{"compound": "Ge1 S1", "system": "nanosheet", "method": "PBE0@PBE", "calculated E_gap [eV]": 3.17}
{"compound": "rock-salt ScN(001) slab", "space_group": "Fm3̄m, cubic", "system": "8.9 Å film", "method": "PET-OMat-S (machine-learned potential)", "γ_surf [J/m^2]": 1.16}